- tetragonal TaNbCrRu (space group P4mm, No. 99), (110)-oriented surface, 8.7 Å slab: PBEsol surface energy 3.0 J/m²
- Cd2ZnSeTe2 (space group Cm): PBEsol electron effective mass 0.06 electron masses
- Cr2CuC (space group Pmmn): LDA (remark: doubtful: it includes the strain energy of another functional's geometry) formation energy 0.1 eV per atom
- tetragonal VPdAu (space group I4mm, No. 107): HSE06 calculated band gap 0.0 eV
- Au3Cu5Sn8 (space group P3m1): BEEF-vdW density of states within about 0.4 eV of the Fermi level 0.352 states/eV per atom
- tetragonal CeSF (space group P4/nmm, No. 129), (001)-oriented surface, 13.8 Å slab: PBEsol magnetic moment 0.3 μB per atom
- AgInSn (space group F-43m), (110) surface, 4.7 Å film: GAM (remark: doubtful: it includes the strain energy of another functional's geometry) surface energy 0.3 J/m²
- orthorhombic Ca4CuNi (space group Pmn21, No. 31): PET-OMat-S (machine-learned potential) bulk modulus 25 GPa
- WMoSe2Te2 (space group P-3m1), Nb substituting for W, 1 in 6: HSE06 calculated widest gap near the Fermi level 0.575 eV, calculated gap between filled and empty levels 0.000 eV
- trigonal K2O (space group P-3m1, No. 164): B3PW91 calculated band gap 1.7 eV
- hexagonal Ba2Au2SnAs (space group P-6m2, No. 187), Zn atom occupying an As lattice site (ZnAs), substituted fraction x = 1/4: r²SCAN (remark: doubtful) substitution energy 1.4 eV
- monoclinic InGa7AsP7 (space group Pm, No. 6), pair in the middle configuration: r2SCAN+D3(BJ)-ATM+SOC (remark: doubtful: it includes the strain energy of another functional's geometry) interaction energy of the pair (negative for attraction) 0.095 eV
- tetragonal Ti2Mo2N3 (space group I4/mmm, No. 139): HSE06 density of states within about 0.2 eV of the Fermi level 0.301 states/eV per atom
- ScSiSe3, Tl atom occupying a Si lattice site (TlSi) in a sheet, substituted fraction x = 1/8: HSE06 ionization energy 6.2 eV
- 1T-ZrTe2 (space group P-3m1), Cu substituting for Zr, 1 in 9: optB86b-vdW density of states within about 0.4 eV of the Fermi level 0.400 states/eV per atom
- monoclinic In2ZrTiF10 (space group Cm, No. 8): PBEsol (remark: doubtful) hole mass (harmonic mean over directions) 0.973 m_e